First-principles data

[r²SCAN] Nb₄MoRh [P2/m, no. 10]: reflectivity at 450 nm = 58 %, reflectivity at 550 nm = 65 %, reflectivity at 633 nm = 69 %, reflectivity at 650 nm = 70 %
[r²SCAN] Sr₂NiZn₃Ge₄ [P4̄m2, no. 115]: free-carrier plasma energy without interband screening = 4.92 eV, minimum unscreened ħω_p over polarizations = 3.03 eV, energy of the lowest plasmon mode = 13.77 eV, solar-weighted absorptance of an optically thick sample = 39 %, T_vis of a 10 nm film = 31 %, width of the hyperbolic frequency range = 0.18 eV